{"compound": "gas-phase EI fragmentation AlCl2(SH) + e⁻ → [AlCl(SH)]⁺ + Cl + 2e⁻", "method": "B2GP-PLYP-D3(BJ)//ωB97X-D3(BJ)", "remark": "not checked against measurements", "reaction threshold energy from thermochemistry at 0 K [eV]": 12.36}
{"compound": "ion-pair production in the gas phase (e + SbH2(SH) → SbH(SH)⁺ + H⁻ + e)", "method": "CCSD(T)//ωB97X-D3(BJ)", "remark": "not checked against measurements", "reaction threshold energy from thermochemistry at 0 K [eV]": 9.68}
{"compound": "electron-impact polar dissociation of PtO gas to O⁻ + Pt⁺", "method": "ωB97M-V//ωB97X-D3(BJ)", "remark": "not checked against measurements; unsure, as CCSD(T) disagrees; includes a large, rough spin-orbit shift", "reaction threshold energy from thermochemistry at 0 K [eV]": 10.87}
{"compound": "gas-phase dissociative electron attachment e⁻ + HfPh(OMe)3 → HfPh(OMe)2 + OCH3⁻", "method": "r²SCAN-D4//ωB97X-D3(BJ)", "remark": "not checked against measurements", "reaction threshold energy from thermochemistry at 0 K [eV]": 3.73}
{"compound": "gas-phase dissociative ionization e⁻ + TeEtCl → TeEt + Cl⁺ + 2 e⁻", "method": "CCSD(T)//ωB97X-D3(BJ)", "remark": "not checked against measurements", "reaction threshold energy from thermochemistry at 0 K [eV]": 15.54}
{"compound": "H⁺ fragment ion production via e⁻ + SnH(CF3) → Sn(CF3) + H⁺ + 2e⁻ in the gas phase", "method": "ωB97M-V//ωB97X-D3(BJ)", "remark": "not checked against measurements", "reaction threshold energy from thermochemistry at 0 K [eV]": 16.04}
{"compound": "gas-phase negative ion formation via e⁻ + SnCl4 → SnCl3⁻ + Cl", "method": "r²SCAN-D4//ωB97X-D3(BJ)", "remark": "not checked against measurements", "reaction threshold energy from thermochemistry at 0 K [eV]": -0.51}
{"compound": "H⁺ fragment ion production via e⁻ + HC3N → NCCC + H⁺ + 2e⁻ in the gas phase", "system": "parent molecule: cyanoacetylene", "method": "CCSD(T)//ωB97X-D3(BJ)", "reaction threshold energy from thermochemistry at 0 K [eV]": 19.40}
{"compound": "the gas-phase dissociative ionization e⁻ + WO2(NMe2) → WO2 + NMe2⁺ + 2 e⁻", "method": "CCSD(T)//ωB97X-D3(BJ)", "remark": "not checked against measurements; a ground state's spin is unsure; the ion is taken intact, though it has a lower isomer", "reaction threshold energy from thermochemistry at 0 K [eV]": 13.23}
{"compound": "gas-phase ion-pair formation e⁻ + Hf(NMe2)(OMe) → Hf(OMe)⁺ + NMe2⁻ + e⁻", "method": "PBE0-D3(BJ)//ωB97X-D3(BJ)", "remark": "not checked against measurements", "reaction threshold energy from thermochemistry at 0 K [eV]": 9.49}
{"compound": "electron-impact polar dissociation of CuBr gas to Br⁻ + Cu⁺", "method": "B2GP-PLYP-D3(BJ)//ωB97X-D3(BJ)", "remark": "not checked against measurements", "reaction threshold energy from thermochemistry at 0 K [eV]": 7.81}
{"compound": "gas-phase ion-pair formation e⁻ + SiCl3(OiPr) → SiCl2(OiPr)⁺ + Cl⁻ + e⁻", "method": "B2GP-PLYP-D3(BJ)//ωB97X-D3(BJ)", "remark": "not checked against measurements", "reaction threshold energy from thermochemistry at 0 K [eV]": 8.24}
{"compound": "ion-pair production in the gas phase (e + MoSCl → MoS⁺ + Cl⁻ + e)", "method": "ωB97M-V//ωB97X-D3(BJ)", "remark": "not checked against measurements", "reaction threshold energy from thermochemistry at 0 K [eV]": 8.21}
{"compound": "the gas-phase dissociative ionization e⁻ + HfHCl3 → HfCl3⁺ + H + 2 e⁻", "method": "r²SCAN-D4//ωB97X-D3(BJ)", "remark": "not checked against measurements", "reaction threshold energy from thermochemistry at 0 K [eV]": 10.94}
{"compound": "ion-pair production in the gas phase (e + WOF2 → WOF⁺ + F⁻ + e)", "method": "CCSD(T)//ωB97X-D3(BJ)", "remark": "not checked against measurements", "reaction threshold energy from thermochemistry at 0 K [eV]": 11.58}
{"compound": "reaction CClBrI2(g) + e⁻ → CBrI2(g) + Cl⁻(g)", "method": "PBE0-D3(BJ)//ωB97X-D3(BJ)", "remark": "not checked against measurements", "reaction threshold energy from thermochemistry at 0 K [eV]": -0.78}
{"compound": "gas-phase ion-pair formation e⁻ + Rh(CNMe) → Rh⁺ + CNMe⁻ (as loosely held pieces) + e⁻", "system": "CNMe: methyl isocyanide", "method": "CCSD(T)//ωB97X-D3(BJ)", "remark": "not checked against measurements; some of this molecule's thresholds have a large triples correction; an atom's spin-orbit lowering may be too small", "reaction threshold energy from thermochemistry at 0 K [eV]": 9.74}
{"compound": "reaction CH3CF2CH3(g) + e⁻ → CH3CF2CH2(g) + H⁻(g)", "system": "parent molecule: 2,2-difluoropropane", "method": "ωB97M-V//ωB97X-D3(BJ)", "remark": "not checked against measurements", "reaction threshold energy from thermochemistry at 0 K [eV]": 3.68}
{"compound": "the gas-phase dissociative ionization e⁻ + 4-ClC6H4NH2 → C6H6N⁺ (SMILES Nc1cc[c]cc1) + Cl + 2 e⁻", "system": "parent molecule: 4-chloroaniline", "method": "PBE0-D3(BJ)//ωB97X-D3(BJ)", "reaction threshold energy from thermochemistry at 0 K [eV]": 11.69}
{"compound": "O⁺ fragment ion production via e⁻ + SnOBr → SnBr + O⁺ + 2e⁻ in the gas phase", "method": "B2GP-PLYP-D3(BJ)//ωB97X-D3(BJ)", "remark": "not checked against measurements", "reaction threshold energy from thermochemistry at 0 K [eV]": 16.92}
{"compound": "gas-phase Ru(CO)3⁺ production via e⁻ + Ru(CO)3(PH3) → Ru(CO)3⁺ + PH3 + 2e⁻", "method": "B2GP-PLYP-D3(BJ)//ωB97X-D3(BJ)", "remark": "not checked against measurements", "reaction threshold energy from thermochemistry at 0 K [eV]": 9.57}
{"compound": "the gas-phase dissociative ionization e⁻ + SiMe(OEt) → SiMe⁺ + OEt + 2 e⁻", "method": "ωB97M-V//ωB97X-D3(BJ)", "remark": "not checked against measurements; a structure keeps a stray imaginary mode", "reaction threshold energy from thermochemistry at 0 K [eV]": 11.50}
{"compound": "reaction MoSF(g) + e⁻ → MoS(g) + F⁻(g)", "method": "r²SCAN-D4//ωB97X-D3(BJ)", "remark": "not checked against measurements", "reaction threshold energy from thermochemistry at 0 K [eV]": 2.38}
{"compound": "gas-phase MoH⁺ production via e⁻ + MoH(CO) → MoH⁺ + CO + 2e⁻", "method": "PBE0-D3(BJ)//ωB97X-D3(BJ)", "remark": "not checked against measurements", "reaction threshold energy from thermochemistry at 0 K [eV]": 8.70}